DFT results

Si3 U1 (Pm-3m), +1.5% isotropic strain within the (001) plane / HSE (remark: doubtful: the cells may be in different spin or electronic states, so their differences needn't come from the stated change) / lowest optical phonon at the zone centre (negative if imaginary) 179.8 cm⁻¹
Ru3 Si3 W1 Zr2 (Amm2) / MACE-MPA-0 (machine-learned potential) / lowest optical phonon at the zone centre (negative if imaginary) 89.23 cm⁻¹
Al2 Cd4 Sr3 (C2/m) / PET-OMat-S (machine-learned potential) / lowest optical phonon at the zone centre (negative if imaginary) 43.01 cm⁻¹
N1 Na9 Te3 (Pm-3m) / PET-MAD-S 1.6 (machine-learned potential) / lowest optical phonon at the zone centre (negative if imaginary) 76.20 cm⁻¹
Ga1 Ni1 S8 W4 (F-43m) / r²SCAN / lowest optical phonon at the zone centre (negative if imaginary) 111.0 cm⁻¹
SrNi3B (Imma) / MACE-MPA-0 (machine-learned potential) / lowest optical phonon at the zone centre (negative if imaginary) 94.79 cm⁻¹
C$_{20}$H$_{14}$N$_2$S$_6$ (P2$_1$/c), external pressure of 3 GPa / HSE06+D3(BJ) / lowest optical phonon at the zone centre (negative if imaginary) 43.85 cm⁻¹
Co1 Si1 Ta1 (Cmcm) / GGA-PBEsol / lowest optical phonon at the zone centre (negative if imaginary) 115.5 cm⁻¹
Ni1 Si4 Zr4 (C2/m) / PET-OMat-S (machine-learned potential) / lowest optical phonon at the zone centre (negative if imaginary) 127.9 cm⁻¹
Cr3 N4 Ta4 W1 (Amm2) / MACE-MPA-0 (machine-learned potential) / lowest optical phonon at the zone centre (negative if imaginary) 70.27 cm⁻¹
Al6 Cu6 Ti1 (Immm) / EAM (force field) / lowest optical phonon at the zone centre (negative if imaginary) 26.61 cm⁻¹
Br6 K1 La1 Li2 (R3) / MACE-MPA-0 (machine-learned potential) / lowest optical phonon at the zone centre (negative if imaginary) 34.34 cm⁻¹
Ni7 Ta1 (I4/mmm) / PET-OMat-S (machine-learned potential) / lowest optical phonon at the zone centre (negative if imaginary) 129.6 cm⁻¹
Co1 Fe2 Pd3 (Cm) / MACE-MPA-0 (machine-learned potential) / lowest optical phonon at the zone centre (negative if imaginary) 86.30 cm⁻¹
Bi4 Li1 O14 Ta3 (C2/c) / GGA-PBEsol / lowest optical phonon at the zone centre (negative if imaginary) 46.22 cm⁻¹ / mean electronic relative permittivity 6.160 / long-wavelength refractive index (mean over directions) 2.482
SrCoGaO6 (P312) / PET-OMat-S (machine-learned potential) / lowest optical phonon at the zone centre (negative if imaginary) 114.8 cm⁻¹
ordered Ge$_{0.5}$Si$_{0.5}$O$_2$ (I4$_1$md), +3% isotropic strain within the (001) plane / r²SCAN / lowest optical phonon at the zone centre (negative if imaginary) 168.2 cm⁻¹ / mean electronic relative permittivity 3.639 / long-wavelength refractive index (mean over directions) 1.908 / birefringence (extraordinary less ordinary index) 0.053
Nd3FeSn (Pm-3m) / PET-OMat-S (machine-learned potential) / lowest optical phonon at the zone centre (negative if imaginary) -82.84 cm⁻¹
Au1 In2 Ir1 Mg4 (P-6m2) / MACE-MPA-0 (machine-learned potential) / lowest optical phonon at the zone centre (negative if imaginary) 29.68 cm⁻¹
Fe5 Mn1 Ni1 (R3m) / MACE-MPA-0 (machine-learned potential) / lowest optical phonon at the zone centre (negative if imaginary) 44.13 cm⁻¹
As1 C2 Hg1 Nb4 (P-6m2) / PET-OMAD-S (machine-learned potential) / lowest optical phonon at the zone centre (negative if imaginary) 63.97 cm⁻¹
In1 Lu2 N1 Sc1 (P4/mmm) / GGA-PBEsol / lowest optical phonon at the zone centre (negative if imaginary) 109.0 cm⁻¹
Hf1 Ta4 W5 (P4/mmm) / PET-OMat-S (machine-learned potential) / lowest optical phonon at the zone centre (negative if imaginary) 36.67 cm⁻¹
Cd1 O6 Sr2 U1 (Fm-3m) / PBEsol+U / lowest optical phonon at the zone centre (negative if imaginary) -207.6 cm⁻¹